Simulation summary

MgLuNO (Pmma, no. 51)
functional: BEEF-vdW
calculated band gap: 1.40 eV

LaPtGa (P6$_3$/mmc, no. 194)
functional: vdW-DF2
V/N: 25.1 A^3/atom

Mn (R$\bar{3}$m, no. 166), +2% biaxial strain in (0001), no Poisson relaxation
functional: r²SCAN
DOS within ~0.2 eV of E$_F$: 1.369 states/eV per atom
average v$_F$: 2.786 10⁵ m/s
ΔE vs. the undeformed cell: 18.34 meV atom⁻¹
mean in-plane stress σ$_∥$ (positive = tensile): 13.27 GPa

IrNi$_2$Ag (R$\bar{3}$m, no. 166)
functional: HSE
lowest zone-center optical phonon frequency (negative if imaginary): 61.82 1/cm

ZrTaSn (P4/nmm, no. 129)
functional: PET-MAD-S 1.6 (machine-learned potential)
lowest zone-center optical phonon frequency (negative if imaginary): 70.98 1/cm

ordered Sr$_{0.5}$Ca$_{0.5}$N$_2$ (C2, no. 5), [010] axis strained uniaxially by +1%
functional: r²SCAN
V/N: 14.1 A^3/atom

MnFeS$_2$ (P$\bar{4}$m2, no. 115)
functional: rVV10
remark: doubtful
V/N: 18.0 A^3/atom

Cs$_2$KRhCl$_6$ (Fm$\bar{3}$m, no. 225)
functional: PET-MAD-S 1.6 (machine-learned potential)
isotropic shear modulus μ (Hill approximation): 12.39 GPa
Young's modulus (Voigt–Reuss–Hill average): 31.08 GPa
second-order elastic constant C$_{11}$: 50.94 GPa
second-order elastic constant C$_{12}$: 6.12 GPa
second-order elastic constant C$_{44}$: 8.15 GPa
Poisson's ratio (Hill): 0.254